First-principles data

Q: What does r2SCAN+rVV10 give for C10H18P2Sn (space group #15)?
A: The electron effective mass is 0.73 electron masses.

Q: What does r2SCAN+rVV10 give for CsTlSiTe2S (space group #12)?
A: The electron effective mass is 0.61 electron masses.

Q: What does r2SCAN give for the copper indium aluminum sulfide Cu2InAlS4 (space group #121)?
A: The electron effective mass is 0.22 electron masses.

Task: estimate the r2SCAN result for Zn2MoO4(TeO3) (space group #4).
Answer: electron effective mass 3.30 electron masses

Q: What does r2SCAN give for CaPb2As2O6 (space group C2/m)?
A: The electron effective mass is 0.61 electron masses.

Task: estimate the r2SCAN+rVV10 result for C8H18N8O4S2 (space group #14).
Answer: electron effective mass 5.70 electron masses

Task: estimate the r2SCAN result for Tb2Ge2O7 (terbium digermanate) (space group #92).
Answer: electron effective mass 0.46 electron masses

Q: What does r2SCAN+U give for CaCrTi(PO4)3 (space group #161)?
A: The electron effective mass is 17.00 electron masses.

Task: estimate the r2SCAN result for GeOSe (space group #24).
Answer: electron effective mass 0.38 electron masses

Q: What does r2SCAN+rVV10 give for C8H8Cl2CuNO2 (space group P-1)?
A: The electron effective mass is 3.90 electron masses.

Task: estimate the r2SCAN result for GaRuSbO6 (space group #102).
Answer: electron effective mass 4.00 electron masses

Q: What does r2SCAN give for the zinc indium chromium sulfide Zn2InCr3S8 (space group #166)?
A: The electron effective mass is 0.93 electron masses.

Q: What does r2SCAN+rVV10 give for the lithium yttrium neptunium telluride Li4Y3NpTe8 (space group #166)?
A: The electron effective mass is 0.40 electron masses.

Task: estimate the r2SCAN+rVV10 result for Ba2InAsS5 (space group #36).
Answer: electron effective mass 0.84 electron masses

Q: What does r2SCAN+rVV10 give for the calcium tin selenide CaSn5Se6 (space group #12)?
A: The electron effective mass is 0.18 electron masses.

Q: What does r2SCAN+U give for the potassium zinc iron fluoride K3ZnFe2F9 (space group #5)?
A: The electron effective mass is 0.52 electron masses.

Q: What does r2SCAN give for Gd2O2(CN2) (gadolinium oxycarbodiimide) (space group #164)?
A: The electron effective mass is 6.40 electron masses.

Q: What does r2SCAN give for Ca2SiS4 (calcium thiosilicate) (space group #11)?
A: The electron effective mass is 0.65 electron masses.

Q: What does r2SCAN+rVV10 give for Tl2ReBr2F4 (space group #12)?
A: The electron effective mass is 7.30 electron masses.

Q: What does r2SCAN give for the calcium rhodium oxide CaRh2O4 (space group #227)?
A: The electron effective mass is 1.10 electron masses.

Q: What does r2SCAN+rVV10 give for Tl2UBr5Cl (space group #107)?
A: The electron effective mass is 16.00 electron masses.

Task: estimate the r2SCAN+rVV10 result for Na2Sc2HfSe6 (space group C2/m).
Answer: electron effective mass 0.65 electron masses

Q: What does r2SCAN+rVV10 give for RbTlIBr (space group #123)?
A: The electron effective mass is 0.41 electron masses.

Q: What does r2SCAN give for fergusonite neodymium orthoniobate?
A: The electron effective mass is 1.40 electron masses.

Task: estimate the r2SCAN+U result for ferropseudobrookite (ferrous dititanate).
Answer: electron effective mass 3.00 electron masses

Task: estimate the r2SCAN result for orthorhombic gadolinium scandium oxide.
Answer: electron effective mass 5.40 electron masses

Task: estimate the r2SCAN+U+rVV10 result for the magnesium manganese indium bromide MgMnIn2Br6 (space group #2).
Answer: electron effective mass 0.44 electron masses

Q: What does r2SCAN+rVV10 give for the rubidium holmium yttrium selenide Rb2HoYSe4 (space group #10)?
A: The electron effective mass is 0.54 electron masses.

Q: What does r2SCAN give for the francium sodium cobalt hydride Fr2NaCoH6 (space group #164)?
A: The electron effective mass is 0.66 electron masses.

Q: What does r2SCAN+rVV10 give for AuICl6 (space group #2)?
A: The electron effective mass is 1.50 electron masses.

Task: estimate the r2SCAN+rVV10 result for the barium terbium silver telluride BaTbAgTe3 (space group #63).
Answer: electron effective mass 0.56 electron masses

Q: What does r2SCAN+rVV10 give for C7H5FO2 (fluorobenzoic acid) (space group #14)?
A: The electron effective mass is 3.50 electron masses.